DFT results

With PBE, we obtain for a (010) slab of RhSi (thickness of about 9 Å, with substitution of the outermost Rh by Ni) a D(E) averaged from about 0.2 eV below to about 0.2 eV above EF of 0.335 states/eV per atom.
Calculations on GaAlP2 in P3m1, #156 with PBE yield a volume of 21.1 Å3/atom.
Calculations on Ni-site In in NiBr2 in R-3m, #166 (14.3% In-doped) with PBE+D3(BJ) yield a cell parameter a of 3.689 angstrom, a c of 18.25 angstrom, a mean dopant-site bond length (CN = 6) of 2.688 angstrom and a relative change in volume per atom of 3.399 %.
With LDA, we obtain for a neutral W antisite on the Ni site in wolframite NiWO4 (relative to the pure elements, supercell of 24 atoms) (remark: not the ground state; doubtful: it includes the strain energy of another functional's geometry) a ΔEf of -1.45 eV.
With HSE06@PBE, we obtain for Na2BaSnO4 in P-1, #2 a computed band-gap energy of 3.24 eV.
With HSE06@PBE, we obtain for KMgSb in P4/nmm a computed band-gap energy of 1.86 eV.
With PBEsol, we obtain for the (110) surface of chalcopyrite ZnSnAs2 in I-42d (4.1 Å film) a VBM depth below vacuum of 5.13 eV.
With PBE, we obtain for the (010) surface of WSiGe in Pmmn (8.1 Å film) a surface energy σ of 1.83 J m⁻².